Simulation summary

compound & space group & system & functional & VBM depth below vacuum [eV] \\
\hline
FeAlF$_{5}$ & Immm & (100) facet, film thickness 9.0 Å & PBEsol & 4.42 \\